compound & symmetry & case & experimental value & functional & result \\
\hline
orthorhombic Co3 Mn1 Sc2 & Cmmm & - & - & GGA-PBEsol & density 6.681 g/cm^3; avg. NN distance r$_{NN}$ 2.522 Å; lattice parameter along the a axis 4.162 Å; cell length b 12.63 Å; c lattice constant 3.043 Å; mean radius of the first coordination shell around the cobalt site 2.731 Å \\
C15 NbCr$_2$ & - & +1% uniaxial strain along [110] & unstrained NbCr2 (Fd-3m): density = 7.76 g/cm³ & r²SCAN & density 7.954 g/cm^3; avg. NN distance r$_{NN}$ 2.572 Å; minimum first-shell distance around Cr 2.434 Å; largest Cr–ligand distance in the first coordination shell 2.463 Å; average transverse strain -0.385 % \\
tetragonal Re1 Ru2 Sb1 & I4/mmm & - & - & GGA-PBEsol & density 13.85 g/cm^3; avg. NN distance r$_{NN}$ 2.731 Å; avg. NN distance at the Re site (8 neighbors) 2.731 Å \\
Bi2ScSbTe6 & Pm & - & - & r2SCAN+rVV10 & density 6.720 g/cm^3; avg. NN distance r$_{NN}$ 2.969 Å; lattice parameter along the a axis 7.479 Å; cell length b 4.282 Å; c lattice constant 10.72 Å; ∠(a, c) of the conventional cell 103.6 ° \\
tetragonal Ba1 Ca2 F1 In1 O4 & I4/mcm & - & - & HSE & density 5.183 g/cm^3; avg. NN distance r$_{NN}$ 2.236 Å; lattice parameter along the a axis 6.728 Å; c lattice constant 11.76 Å; avg. NN distance at the In site (4 neighbors) 2.036 Å \\
orthorhombic Cu3 Fe4 Pt2 & Imm2 & - & - & r²SCAN & density 11.62 g/cm^3; avg. NN distance r$_{NN}$ 2.543 Å; lattice parameter along the a axis 3.492 Å; cell length b 8.194 Å; c lattice constant 8.033 Å; avg. NN distance at the Cu site (12 neighbors) 2.629 Å \\
monoclinic Ca4 Hf3 O11 Ti1 & Pm & - & - & r²SCAN & density 6.064 g/cm^3; avg. NN distance r$_{NN}$ 2.084 Å; lattice parameter along the a axis 5.586 Å; cell length b 5.643 Å; c lattice constant 7.991 Å; ∠(a, c) of the conventional cell 90.90 ° \\
CaNiCl6 & R-3 & - & - & HSE & density 2.739 g/cm^3; avg. NN distance r$_{NN}$ 2.290 Å; lattice parameter along the a axis 6.189 Å; c lattice constant 17.07 Å; mean radius of the first coordination shell around the chlorine site 2.216 Å \\
hexagonal Ge1 Sb2 Zr6 & P$\bar{6}$2m & P-62m order with 42% unlike pairs & - & r²SCAN & density 7.225 g/cm^3; avg. NN distance r$_{NN}$ 2.877 Å; lattice parameter along the a axis 7.571 Å; c lattice constant 7.996 Å \\
orthorhombic Ba1 Bi2 Ir1 & Cmcm & - & - & GGA-PBEsol & density 10.59 g/cm^3; avg. NN distance r$_{NN}$ 2.912 Å; lattice parameter along the a axis 4.892 Å; cell length b 19.21 Å; c lattice constant 4.987 Å; avg. NN distance at the Ir site (5 neighbors) 2.736 Å \\
monoclinic Ba1 O6 Sr1 Zn4 & C2/m & - & - & GGA-PBEsol & density 5.756 g/cm^3; avg. NN distance r$_{NN}$ 2.131 Å; lattice parameter along the a axis 16.13 Å; cell length b 3.090 Å; c lattice constant 6.915 Å; ∠(a, c) of the conventional cell 102.8 ° \\
monoclinic Li2 Mo1 Na2 O4 & C2/m & - & - & r²SCAN & density 3.548 g/cm^3; avg. NN distance r$_{NN}$ 2.028 Å; lattice parameter along the a axis 10.70 Å; cell length b 3.196 Å; c lattice constant 7.631 Å; ∠(a, c) of the conventional cell 128.0 ° \\